DFT results

1. GaV5 (space group Cmmm): DFT (PBEsol) average volume per atom 13.1 Å3/atom
2. Sn2GeSe3 (space group P3m1): DFT (LDA) Voigt–Reuss–Hill shear modulus 26.74 GPa, VRH Young's modulus 68.09 GPa, C11 107.3 GPa, C12 25.70 GPa, C13 35.13 GPa, C33 58.21 GPa